According to phonons at Γ and the response to a field (r²SCAN), AgGaGe2Se6 (#9) has an ε_s (AMSET input) of 9.8 and an effective phonon energy for polar optical scattering of 12 meV.
According to phonons at Γ and the response to a field (r²SCAN+rVV10), lapieite (CuNiS3Sb) has an ε_s (AMSET input) of 28.2 and an effective phonon energy for polar optical scattering of 16 meV.
At the phonons at Γ and the response to a field (r²SCAN+rVV10) level, InNaSe2 (#166) shows an ε_s (AMSET input) of 15.3 and an effective phonon energy for polar optical scattering of 27 meV.
According to phonons at Γ and the response to a field (r²SCAN+rVV10), InTe (#194) (temperature: 300, bands: hse06, carriers: electrons, doping: 19) has an ε_s (AMSET input) of 10.4 and an effective phonon energy for polar optical scattering of 21 meV.
According to phonons at Γ and the response to a field (r²SCAN+rVV10), Au3La3Sb4 (#220) has an ε_s (AMSET input) of 27.9 and an effective phonon energy for polar optical scattering of 14 meV.
According to phonons at Γ and the response to a field (r²SCAN+U), ilmenite-type CuVO3 (R-3) has an ε_s (AMSET input) of 30.0 and an effective phonon energy for polar optical scattering of 53 meV.
According to phonons at Γ and the response to a field (r²SCAN+rVV10), Al2GeS (#122) has an ε_s (AMSET input) of 12.1 and an effective phonon energy for polar optical scattering of 48 meV.
According to phonons at Γ and the response to a field (r²SCAN), Ag2HgSe4Si (#121) has an ε_s (AMSET input) of 15.8 and an effective phonon energy for polar optical scattering of 11 meV.